When orthorhombic CdMnTe2 [Pmm2] is calculated with LDA (remark: not the ground state; doubtful: it includes the strain energy of another functional's geometry), the heat of formation is 0.07 eV/atom.
When monoclinic Cu2Al2SeS3 [Pm] is calculated with HSE06, the calculated E_gap is 3.86 eV.
We ran r2SCAN+SOC on tetragonal YCu4Zn2 [I4/mmm] and found that its cell volume per atom is 14.4 Å3/atom.
We ran HSE06 on rhombohedral Mg2Cd3SSe4 [R3m] (biaxial ε∥ = +0.75%, (0001) plane) and found that its calculated minimum direct band gap is 2.036 eV.
We ran PET-MAD-S 1.6 (machine-learned potential) on hexagonal Ti6NbAlC4 [P-6m2] and found that its wavenumber of the lowest-lying optical phonon at the Brillouin zone centre (negative if imaginary) is 30.00 cm⁻¹.
We ran PBEsol on trigonal TiMoGeC3 [P3m1] (biaxial ε∥ = -0.8%, (0001) plane) and found that its cell volume per atom is 12.4 Å3/atom.
We ran PBEsol on rhombohedral CdAlF6 [R-3] and found that its cell volume per atom is 12.8 Å3/atom.
We ran r2SCAN on tetragonal Ti2Ag [I4/mmm] (uniaxial strain ε = +2% along [100]) (remark: without LO-TO splitting) and found that its maximum zone-center phonon frequency (no LO-TO splitting) is 296 cm⁻¹.
When tetragonal Ga2AlP2As [I-4m2] (biaxial ε∥ = -0.75%, (001) plane) is calculated with r2SCAN, the a is 3.883 Å, the c is 16.67 Å, the mass per unit volume is 4.008 g cm⁻³, the mean nearest-neighbour distance is 2.378 Å, the min. Ga–1NN distance is 2.370 Å and the longest Ga–X distance (X = first-shell neighbor) is 2.425 Å.
We ran r2SCAN on monoclinic HgZnSeS [Cc] (+2.4% strain along the [010] axis, no transverse cell relaxation) and found that its strain energy is 4.228 meV/atom and its uniaxial normal stress (compression negative) is 2.302 GPa.
We ran r2SCAN on trigonal In2AlN3 [P-3m1] and found that its cell volume per atom is 11.2 Å3/atom.
When α-ThSi2-type lanthanum disilicide [I41/amd] is calculated with BEEF-vdW, the wavenumber of the lowest-lying optical phonon at the Brillouin zone centre (negative if imaginary) is 116.3 cm⁻¹.